DFT results

formula & space group & system & theory & remark & result \\
\hline
B4 zinc(II) oxide & - & zinc-site vacancy complexed with silver on the zinc site, charge -2, spin 1/2, about Cs symmetry, nucleus: O with 3 Zn at 1.93 to 1.94 Å and 1 Ag at 2.39 Å, 2.39 Å from the atom with the most spin, mean of 2 alike & PBEsol on HSE06 geometries & - & ¹⁷O hyperfine coupling (A$_{xx}$ + A$_{yy}$ + A$_{zz}$)/3 -30.0 MHz; electron–nuclear dipolar coupling constant T for ¹⁷O (A∥ = A$_{iso}$ + 2T) -12.0 MHz; ¹⁷O C$_Q$ 1.15 MHz; ∫(ρ↑ − ρ↓) dV over the atom's Voronoi cell 0.077 electrons \\
reaction Rh(EtCp)(cod)* → Rh(cod)* + (EtCp)* on Rh(111) precovered with 7.6 O per nm² & - & 1.57 nm² cell, cod: 1,5-cyclooctadiene & RPBE//rev-vdW-DF2 & the layer has a lower arrangement that the search missed; the layer rearranges into a higher form than its reference, and a lower one may exist; the search may have missed a lower arrangement of the layer; the clean surface's value is doubtful; the saddle is mainly another motion than the bond's breaking; it binds differently on the clean surface & coverage-induced shift of the transition-state energy from its clean-surface value, both relative to the gas phase 0.98 eV \\
Mo(110), with half a layer of O in threefold hollows (2×1) & - & surface O atom (bonded to 3 Mo, and to Mo of the adsorbate; 0.1 Å above the adsorbate-free surface's top heavy atom) beside the adsorbed product of the step MoO2Cl2 → MoO2Cl* + Cl*, coverage 0.89 per nm² & r2SCAN ΔSCF on r2SCAN+rVV10 geometries & its lab check passed, but had no case like this; the product may have lower forms & O 1s binding energy (referenced to the Fermi level, calibrated to one measured line) 530.87 eV \\
fluorinated α-Al$_2$O$_3$(0001), θ(F) = 15.3 nm⁻² & - & ligand transfer F* + In(CH3)3 → CH3* + InF(CH3)2, which hands CH3 to a top Al atom (originally bonded to 3 O and 3 F), 1.37 nm² cell & HSE06-D3(BJ)//r2SCAN+rVV10 & r2SCAN+rVV10 missed its lab check on barriers & reaction barrier with respect to the adsorbed reactant 1.47 eV; transition-state energy relative to the separated reactants 0.92 eV; E$_a$,rev (from the adsorbed products) 0.56 eV; overall barrier including desorption (largest rise from any state to a later one) 2.13 eV \\
ZrO2 & P42/nmc & Er on Zr's site & DD-RSH-CAM & this method missed its lab check & highest stable charge state 1 e; lowest stable charge state -1 e \\
tetragonal STO & I4/mcm, #140 & molybdenum on the titanium site, net spin 2 μB at charge 0 and 3 μB at charge -1 & HSE06 hybrid DFT & the carrier changes its orbital on the way; depends on the cell's size; may include a distortion of the host itself; such barriers missed their lab check, and real ones can be far lower & classical barrier to electron trapping by the defect in charge state 0, from configuration-coordinate curves 0.04 eV; activation barrier for capture of an electron at charge 0, Marcus model 0.04 eV; E$_b$ (Marcus), hole capture, q = -1 1.58 eV \\
rutile stannic oxide & - & nitrogen on the oxygen site complexed with nitrogen on the oxygen site, charge -1, Cs but nearly C2h symmetry, local vibrational mode: the highest of 2, mainly a stretch of Sn-N & HSE06 at r2SCAN's lattice & its lab check passed, but had no case like this & vibrational frequency in the harmonic approximation 869 cm^-1 \\
amorphous oxide of Ga and Zn in the atomic ratio 1:5 & - & O atom (bonded to 4 Zn at 1.92 to 2.12 Å), defect-free, quenched sample 3 & HSE06 on r2SCAN geometries & such values missed their lab check; a learned potential made the glass & nuclear quadrupole coupling constant C_Q of ¹⁷O 3.80 MHz \\
V_O+F near the SiO$_2$/4H-SiC polar-face interfaces & - & 5.0 Å into the amorphous SiO2 from interface 1, the Si face, (0001), of 4H-SiC against SiO2 & TASK & one site in one model; the same calculation in HSE06 missed its lab check & +1/0 trap level above the valence band edge of 4H-SiC 2.20 eV; 0/-1 trap level above the valence band edge of 4H-SiC 2.63 eV \\
post-reactive complex in the gas-phase reaction of Nb(CH$_3$O)$_5$ with HI to give Nb(CH$_3$O)$_4$I and CH$_3$OH & - & singlet & PW6B95-D3(BJ)//ωB97X-D3(BJ) & not checked against measurements & H$_{rel}$ (298 K, separated reactants as zero) -98.7 kJ mol⁻¹ \\
Zr at the Σ13 (510)[001] symmetric tilt grain boundary in fcc Cu & - & substituting on the most compressed Cu site, one solute atom per 0.98 nm² & r2SCAN meta-GGA & this method missed its lab check & solute segregation energy, referenced to a substitutional site in bulk Cu (negative values favour segregation) 0.79 eV \\
single Pt atom adsorbed on Ru(10$\bar{1}$0) & - & - & transition-state theory on RPBE with PBEsol's prefactor & the same calculation in r2SCAN+rVV10 missed its lab check on barriers; the slab's magnetism may be an artefact & rate constant k$_{hop}$(25 °C) per path, second easiest direction 2.7e-05 s⁻¹; rate constant k$_{hop}$(100 °C) per path, second easiest direction 0.063 s⁻¹; rate constant k$_{hop}$(250 °C) per path, second easiest direction 440 s⁻¹; rate constant k$_{hop}$(400 °C) per path, second easiest direction 59000 s⁻¹ \\